When Ta5Nb2Ni6 (space group R-3m) is calculated with PET-OMat-S (machine-learned potential), the bulk modulus B is 197 GPa.
We ran HSE12 on Zn2CuAg (space group Imma, no. 74) and found that its bulk modulus B is 96 GPa.
When Ba2Mg2Ga (space group C2/c, no. 15) is calculated with SevenNet-0 (machine-learned potential), the bulk modulus B is 23 GPa.
We ran MACE-MPA-0 (machine-learned potential) on Cs4Ac3YTe8 (space group C2/m, no. 12) and found that its bulk modulus B is 24 GPa.
When LaHfGe3 (space group P6_3/mmc, no. 194) is calculated with PET-MAD-S 1.6 (machine-learned potential), the bulk modulus B is 87 GPa.
When GaGeSe (space group C2/m, no. 12) is calculated with PET-OMat-S+D3(BJ) (machine-learned potential), the bulk modulus B is 37 GPa.
We ran SevenNet-0 (machine-learned potential) on Cu2CdSiO4 (space group Pmn2_1, no. 31) and found that its bulk modulus B is 97 GPa.
We ran MACE-MPA-0 (machine-learned potential) on Sr4Ir2O9 (space group P-3m1, no. 164) and found that its bulk modulus B is 90 GPa.
When RbKCu2H4 (space group F-43m, no. 216) is calculated with DFT-r2SCAN (remark: doubtful: the cell's symmetry or starting geometry may have kept it from a lower structure), the bulk modulus B is 42 GPa.
We ran EAM (force field) on Pt4AuCu (space group P4/mmm, no. 123) and found that its bulk modulus B is 213 GPa.
When Ag2HgGeSe3Te (space group Cm, no. 8) is calculated with DFT-PBEsol, the bulk modulus B is 46 GPa.
When Sr2MnBiO6 (space group C2/m, no. 12) is calculated with MACE-MPA-0 (machine-learned potential), the bulk modulus B is 112 GPa.
We ran PET-MAD-S 1.6 (machine-learned potential) on Mo5Ag (space group C2/m, no. 12) and found that its bulk modulus B is 203 GPa.
When Li4Ta7Nb5O32 (space group P1, no. 1) is calculated with SevenNet-0+D3(BJ) (machine-learned potential), the bulk modulus B is 100 GPa.
We ran DFT-PBEsol on AuInSTe (space group Cm, no. 8) and found that its bulk modulus B is 55 GPa.
When CoRuAg3Cu3 (space group P2/m, no. 10) is calculated with MACE-MPA-0 (machine-learned potential), the bulk modulus B is 128 GPa.
We ran DFT-PBEsol on K5PtAuO2 (space group P4/mmm) and found that its bulk modulus B is 24 GPa.
When YBO2Se (space group Cmc21) is calculated with DFT-PBEsol, the bulk modulus B is 56 GPa.
We ran DFT-PBEsol on In4PAsSb2 (space group P3m1, no. 156) and found that its bulk modulus B is 50 GPa.
When MgAl2SnO6 (space group R3, no. 146) is calculated with MACE-MPA-0 (machine-learned potential), the bulk modulus B is 178 GPa.
When BaRu2BP (space group I4mm, no. 107) is calculated with DFT-r2SCAN, the bulk modulus B is 95 GPa.
We ran PET-MAD-S 1.6 (machine-learned potential) on MgCdHf2Pt3 (space group Pm, no. 6) and found that its bulk modulus B is 130 GPa.
We ran PET-OMat-S (machine-learned potential) on Na4MgZnCl4Br4 (space group Immm) and found that its bulk modulus B is 18 GPa.
When Ir2NiO6 (space group P4_2/mnm, no. 136) is calculated with DFT-PBEsol, the bulk modulus B is 250 GPa.
We ran PET-OMat-S (machine-learned potential) on CsScGeBr6 (space group P312, no. 149) and found that its bulk modulus B is 12 GPa.
When MnPd5 (space group C2/m) is calculated with PET-OMat-S (machine-learned potential) (remark: not the ground state), the bulk modulus B is 120 GPa.
When SrIrRhO6 (space group P312, no. 149) is calculated with MACE-MPA-0 (machine-learned potential), the bulk modulus B is 80 GPa.
We ran MACE-MPA-0 (machine-learned potential) on In3AlP2SbAs (space group Cm, no. 8) and found that its bulk modulus B is 60 GPa.
We ran DFT-PBEsol on SrPtGa3 (space group Cmcm) and found that its bulk modulus B is 80 GPa.
We ran DFT-r2SCAN on Pb2CN2Br2 (space group C2/m, no. 12) and found that its bulk modulus B is 32 GPa.
We ran DFT-PBEsol on AuCu4 (space group I4/mmm, no. 139) and found that its bulk modulus B is 166 GPa.
We ran PET-MAD-S 1.6 (machine-learned potential) on Ti2Ta (space group P6/mmm, no. 191) and found that its bulk modulus B is 122 GPa.